Calculated properties

| Formula | System | Theory | Remark | ΔE_a,app (covered − clean), with gas-phase reference states [eV] |
|---|---|---|---|---|
| reaction MoCl* → Mo* + Cl* on Mo(321) precovered with 7.2 Cl per nm² | periodic surface cell of 1.11 square nanometres | optB88-vdW//rev-vdW-DF2 | the same calculation in rev-vdW-DF2 missed its lab check on clean surfaces' barriers; the barrier may be far too high, as the path may not begin at the reactant's lowest pose; the saddle has no imaginary mode on a rigid slab; the layer rearranges into a higher form than its reference, and a lower one may exist | 2.53 |
| reaction Ru(CH2CHCHCH2)(PhEt)* → Ru(CH2CHCHCH2)* + PhEt* on Ru(0001) precovered with 1.3 PhEt per nm² | 1.59 nm² cell, PhEt: ethylbenzene | RPBE//rev-vdW-DF2 | the clean surface was searched harder than the layer; an earlier saddle may be higher | 1.09 |
| the reaction RhCp(CO)2* → Rh(CO)2* + (Cp)* on Rh(111) precovered with 1.3 (Cp) per nm² | 1.57 nm² cell | r2SCAN+rVV10//rev-vdW-DF2 | the same calculation in rev-vdW-DF2 missed its lab check on clean surfaces' barriers; DFT didn't follow the whole path; the slab's lower magnetic state isn't used; the clean surface's value is doubtful | 0.03 |
| C2H2* → 2 CH* on B-precovered Ir(111) (23.3 B/nm²) | periodic surface cell of 1.03 square nanometres | rev-vdW-DF2 | this method missed its lab check on clean surfaces' barriers; the saddle has no imaginary mode on a rigid slab; the surface itself rearranges; the layer rearranges into a higher form than its reference, and a lower one may exist; the search may have missed a lower arrangement of the layer; the clean surface's value is doubtful | -0.31 |
| the reaction Ni(CO)4* → Ni(CO)3* + CO* on Al/Ni-terminated NiAl(110) precovered with 5.3 CH3 per nm² | 0.94 nm² cell | RPBE//rev-vdW-DF2 | counts from the reactant's rearranged layer; the top may be too high, as its layer is in a higher form than the reactant's; it binds differently on the clean surface | 0.64 |